DFT results

r²SCAN predicts that P for Si in plane 3 (site 1, with 2 Ge and 2 Si as neighbours) at a contact of amorphous Ti0.50(Si,Ge)0.50 on Si0.5Ge0.5, sample 6 has a volume expansion caused by the dopant of -1.95 Å³, a residual energy (dopant removed) of 0.0015 eV and a magnitude of the irreversible volume change left after dopant removal of 0.27 Å³.

HSE06 (CP2K, on relaxed structures, arrangements: 3) predicts that the Si²⁺–O–Si⁴⁺ migration pathway of Na across bridge #15 (142° angle at O) at the model A Si(001)–SiO2 interface for charge state q = +1 has an energy change ΔE of the diffusion jump of 1.14 eV.

r²SCAN (our DFT code, on a learned potential's structure, grain ang: 15, mesh ang: 45, relaxed ang: 10) gives a Σ5(210) iridium grain boundary with sulfur occupying interstitial position 1 a per-defect segregation energy of -1.88 eV and a GB energy of -0.12 J m⁻².

ωB97M-V (PySCF) predicts that H3CH2Si–GeH3 bond insertion by BF has an insertion barrier height of 95.66 kJ/mol.